Simulation summary

TaIrRh (P63/mmc), (10-10)-oriented surface, slab thickness = 7.6 Å by rMS-RPBEl (remark: doubtful: it includes the strain energy of another functional's geometry) => surface energy γ 2.45 J m⁻²
ErFe2Si2 (I4/mmm), (100)-oriented surface, slab thickness = 7.8 Å by PBEsol => surface energy γ 2.35 J m⁻²
ordered In0.5Ga0.5P0.75As0.25 (Cm), (010)-oriented surface, slab thickness = 10.1 Å by r2SCAN+D3(BJ) => surface energy γ 0.77 J m⁻²
LaZn2GaGe (Imm2), (010)-oriented surface, slab thickness = 8.6 Å by r2SCAN => surface energy γ 0.94 J m⁻²
BaAgZn2 (R-3m), (11-20) surface, 6.7 Å film by HSE06 (remark: doubtful: it includes the strain energy of another functional's geometry) => surface energy γ 0.63 J m⁻²
ordered Cd0.25Zn0.75S (R3m), (11-20)-oriented surface, slab thickness = 5.8 Å by r2SCAN => surface energy γ 0.49 J m⁻²
CrIrCo2 (Cmcm), (010)-oriented surface, slab thickness = 8.8 Å by PBEsol (remark: doubtful) => surface energy γ 3.42 J m⁻²
MgAgCu2 (I4/mmm), (100) surface, 7.7 Å film by HSE06 (remark: doubtful: it includes the strain energy of another functional's geometry) => surface energy γ 1.04 J m⁻²
SrPt2SnAs (P21/m), (010) surface, 6.7 Å film by r2SCAN => surface energy γ 0.79 J m⁻²
HfPdAu2 (Pmmn), (001)-oriented surface, slab thickness = 15.0 Å by LDA (remark: doubtful: it includes the strain energy of another functional's geometry) => surface energy γ 1.83 J m⁻²
CaTaGe (P4/nmm), (101)-oriented surface, slab thickness = 7.2 Å by optPBE-vdW (remark: doubtful: it includes the strain energy of another functional's geometry) => surface energy γ 1.69 J m⁻²
ScInAl (P-6m2), (11-20)-oriented surface, slab thickness = 7.0 Å by HSE06 (remark: doubtful: it includes the strain energy of another functional's geometry) => surface energy γ 0.96 J m⁻²
La2Pt3NiIn2 (P3m1), (11-20)-oriented surface, slab thickness = 11.4 Å by PBEsol => surface energy γ 1.15 J m⁻²
PdNi3GeSi (P3m1), (11-20) surface, 4.0 Å film by r2SCAN+rVV10 (remark: doubtful: it includes the strain energy of another functional's geometry) => surface energy γ 1.91 J m⁻²
ScHfIrPd (F-43m), (110)-oriented surface, slab thickness = 4.6 Å by PBEsol => surface energy γ 1.54 J m⁻²
ordered Ba0.75Ca0.25 (P-6m2), (11-20)-oriented surface, slab thickness = 8.4 Å by LDA (remark: doubtful: it includes the strain energy of another functional's geometry) => surface energy γ 0.45 J m⁻²
GeSiC (I-4m2), (100)-oriented surface, slab thickness = 10.0 Å by r2SCAN+D3(BJ) => surface energy γ 1.50 J m⁻²
SrRuGa (P4/nmm), (101)-oriented surface, slab thickness = 7.5 Å by PBEsol => surface energy γ 1.09 J m⁻²
Co2Pt6Ni (Fmmm), (010)-oriented surface, slab thickness = 22.5 Å by BEEF-vdW (remark: doubtful: it includes the strain energy of another functional's geometry) => surface energy γ 1.56 J m⁻²
La2Pd2O5 (P42/m), (101) surface, 8.5 Å film by r2SCAN => surface energy γ 1.43 J m⁻²
KLi2F3 (I4/mmm), (100)-oriented surface, slab thickness = 5.6 Å by HSE06 => surface energy γ 0.42 J m⁻²
CdS (P42/mnm), (110) surface, 17.5 Å film by PBEsol => surface energy γ 1.15 J m⁻²
Na3Ba3PBi2 (P-62m), (10-10) surface, 21.7 Å film by HISS (remark: doubtful: it includes the strain energy of another functional's geometry) => surface energy γ 0.60 J m⁻²
In3AsSSe2 (Pmn21), (100)-oriented surface, slab thickness = 8.2 Å by r2SCAN+D3(BJ)-ATM (remark: doubtful: it includes the strain energy of another functional's geometry) => surface energy γ 0.46 J m⁻²